DFT results

NiAs-type SnCu, +1% biaxial strain parallel to (0001) | r²SCAN | density of states within about 0.2 eV of the Fermi level 0.319 states/eV per atom | mean Fermi velocity 11.95 10⁵ m/s | energy relative to the unstrained cell 2.070 meV/atom | mean in-plane stress, positive in tension 1.728 GPa
TiPtTe4 [P-3m1] | BEEF-vdW | density of states within about 0.2 eV of the Fermi level 0.481 states/eV per atom
ScAg2Si2 [I4/mmm], in the unit cell of EuAg2Si2 | PBEsol+U | density of states within about 0.2 eV of the Fermi level 0.313 states/eV per atom
NiCu [Pmma], in the unit cell of PtCu | AM05 | density of states within about 0.2 eV of the Fermi level 1.633 states/eV per atom | mean Fermi velocity 1.574 10⁵ m/s | spin polarisation near the Fermi level -67.22 % | largest spin moment on one atom 0.369 μB
TaMoS3Te [P3m1], +2% biaxial strain in the (0001) plane | OFR2 | density of states within about 0.2 eV of the Fermi level 0.320 states/eV per atom | spin polarisation near the Fermi level -4.93 % | largest spin moment on one atom 0.379 μB
Ta2SiGe3 [Cm] | WC | density of states within about 0.2 eV of the Fermi level 0.278 states/eV per atom
La2CoCuC [P4/mmm] | HISS | density of states within about 0.2 eV of the Fermi level 0.364 states/eV per atom
HfTi2Te6 [P-31m], -1% biaxial strain parallel to (0001) | r2SCAN+rVV10 | density of states within about 0.2 eV of the Fermi level 0.397 states/eV per atom | energy relative to the unstrained cell 1.724 meV/atom | mean in-plane stress, positive in tension -0.932 GPa
SrY2P [R-3m] | N12 | density of states within about 0.2 eV of the Fermi level 1.011 states/eV per atom | mean Fermi velocity 2.441 10⁵ m/s
SnC6Si [P3m1] | r²SCAN | density of states within about 0.2 eV of the Fermi level 0.161 states/eV per atom
VAl2W3 [P4/mmm] | GGA-PBEsol | density of states within about 0.2 eV of the Fermi level 0.716 states/eV per atom | shear modulus (Hill average) 69.11 GPa | Young's modulus (Hill average) 187.7 GPa | elastic constant C11 250.6 GPa | elastic constant C12 217.7 GPa | elastic constant C13 170.5 GPa
BaMgZn2Al2 [P-3m1] | PBEsol+D3(BJ) | density of states within about 0.2 eV of the Fermi level 0.425 states/eV per atom